First-principles data

| formula | symmetry | system | functional | remark | result | measured |
|---|---|---|---|---|---|---|
| Sc4InN5 | I4/m, tetragonal | - | LAK | - | hole eff. mass (directional harmonic avg.) 0.474 m_e | - |
| Ta2Nb4S15 | Cm, monoclinic | - | DFT-r2SCAN | doubtful | hole eff. mass (directional harmonic avg.) 1.750 m_e | - |
| Rb3Na2Br5 | I4/mmm, tetragonal | pressurized to 8 GPa | DFT-PBE | doubtful | hole eff. mass (directional harmonic avg.) 1.492 m_e | - |
| CdZnSSe | P3m1 | - | DFT (LDA) | - | hole eff. mass (directional harmonic avg.) 0.221 m_e | - |
| K4SbNbO6 | P3, trigonal | - | DFT-r2SCAN | doubtful | hole eff. mass (directional harmonic avg.) 5.547 m_e | - |
| GeHf5N8 | I-4, tetragonal | -0.75% equibiaxial strain in (001) | DFT-PBE | - | hole eff. mass (directional harmonic avg.) 1.618 m_e; energy relative to the unstrained structure 0.716 meV per atom; ⟨σ_∥⟩ (tension positive) -0.957 GPa | - |
| MgCd2Se3 | P21 | +0.5% uniaxial strain along [010] | DFT-r2SCAN | - | hole eff. mass (directional harmonic avg.) 0.418 m_e; energy relative to the unstrained structure 0.095 meV per atom; axial stress under uniaxial loading (tensile positive) 0.219 GPa | - |
| TiSnPt2S8 | C2/m, monoclinic | ε_biax = +3.6% in the (001) plane, all other strains zero | GFN1-xTB (tight binding) | doubtful: it relaxed to a cell whose proportions differ from the given one's by over 8% | hole eff. mass (directional harmonic avg.) 0.942 m_e; energy relative to the unstrained structure 11.33 meV per atom; ⟨σ_∥⟩ (tension positive) 2.543 GPa | - |
| 3R-MoSe2 | R3m, rhombohedral | - | DFT (LDA) | - | hole eff. mass (directional harmonic avg.) 0.909 m_e | MoSe2 (phase not stated): hole mass 0.67 m_e (monolayer, spin-resolved, lighter of two spin-split valence bands) |
| KLiSe2 | P63/mmc, hexagonal | - | DFT-PBEsol | - | hole eff. mass (directional harmonic avg.) 0.809 m_e | - |
| MgLa4HgSe8 | I-4, tetragonal | - | PBE+D3(BJ) | - | hole eff. mass (directional harmonic avg.) 0.647 m_e | - |
| W4S5Se3 | P3m1, trigonal | -2% equibiaxial strain in (0001) | PBE+D3(BJ) | - | hole eff. mass (directional harmonic avg.) 1.180 m_e; energy relative to the unstrained structure 13.16 meV per atom; ⟨σ_∥⟩ (tension positive) -5.904 GPa | - |